| Compound | Space group | Case | Functional | Result |
|---|---|---|---|---|
| LiCaIrH6 | F-43m | - | PBEsol | frequency of the lowest Γ-point optical mode (negative values denote imaginary frequencies) 168.9 cm^-1; average electronic part of the relative permittivity 4.371; directionally averaged long-wavelength refractive index 2.091; extraordinary minus ordinary refractive index 0.000 |
| Cs2CaCd2S4 | C2/m | -1.2% uniaxial strain along [100] | r2SCAN | frequency of the lowest Γ-point optical mode (negative values denote imaginary frequencies) 41.11 cm^-1; average electronic part of the relative permittivity 4.272; directionally averaged long-wavelength refractive index 2.067 |
| Li2BaP2 | I4/mmm | - | PBEsol | frequency of the lowest Γ-point optical mode (negative values denote imaginary frequencies) 101.8 cm^-1 |
| Ti2TaW5 | C2/m | +4.5% biaxial strain in the (001) plane | EAM (force field) | frequency of the lowest Γ-point optical mode (negative values denote imaginary frequencies) 75.93 cm^-1 |
| HfZr4Se10 | P-3m1 | +1% uniaxial strain along [11-20] | r2SCAN+rVV10 | frequency of the lowest Γ-point optical mode (negative values denote imaginary frequencies) 13.52 cm^-1 |
| CaTa2O6 | C2/m | - | r2SCAN | frequency of the lowest Γ-point optical mode (negative values denote imaginary frequencies) 118.0 cm^-1; average electronic part of the relative permittivity 3.711; directionally averaged long-wavelength refractive index 1.927 |
| AgInGeSe4 | I-4 | +1% uniaxial strain along [001] | HSE06 | frequency of the lowest Γ-point optical mode (negative values denote imaginary frequencies) 47.11 cm^-1 |
| Ba2LuAgO4 | P4/mmm | on the lattice of Ba2ScAgO4 | PBEsol | frequency of the lowest Γ-point optical mode (negative values denote imaginary frequencies) -68.43 cm^-1 |
| α-MoTe2 | - | +2.4% shear strain between [11-20] and [0001] | r2SCAN+rVV10 | frequency of the lowest Γ-point optical mode (negative values denote imaginary frequencies) 22.26 cm^-1 |
| NbTaC2 | P4mm | - | PBEsol | frequency of the lowest Γ-point optical mode (negative values denote imaginary frequencies) 86.03 cm^-1; phonon-limited in-plane resistivity ρab at 300 K 14.55 uOhm cm; 300 K lattice-scattering resistivity along c 33.02 uOhm cm; electron-phonon coupling constant λ 0.637; electronic MFP λe (T = 300 K) 5.519 nm |
| Ru5Ni | P-6m2 | at 20 GPa | PBEsol | frequency of the lowest Γ-point optical mode (negative values denote imaginary frequencies) 90.99 cm^-1 |
| InGa4As5 | I-4 | - | PBEsol | frequency of the lowest Γ-point optical mode (negative values denote imaginary frequencies) 75.12 cm^-1; average lattice thermal conductivity at 300 K 18.45 W/mK; in-plane (⊥ c) lattice thermal conductivity at 300 K 18.37 W/mK; κL along the c axis at 300 K 18.60 W/mK; direction-averaged lattice contribution to the thermal conductivity at 300 K with every element isotopically pure 18.57 W/mK |